First-principles data

- D023 MnPd3 (space group No. 139), isolated Au solute atom: r2SCAN (remark: it replaces Pd) heat of solution at saturation 0.02 eV, change of volume 2.6 Å³ per solute atom
- PrInO3 (space group No. 62), H_i, in the growth environment that most promotes this defect: r²SCAN with HSE06 band edges formation energy with Fermi level in mid gap 0.54 eV